We ran PBEsol on ordered In$_{0.5}$Al$_{1.5}$O$_{3}$ [R3, No. 146] and found that its elastic stiffness c13 is 111.8 GPa, its elastic stiffness c33 is 354.8 GPa, its elastic stiffness c44 is 105.1 GPa, its Poisson's ratio from the Hill-averaged bulk and shear moduli is 0.269, its longitudinal sound velocity v$_{l}$ (polycrystalline) is 8.502 km/s and its aggregate shear-wave velocity V$_{S}$ is 4.777 km/s.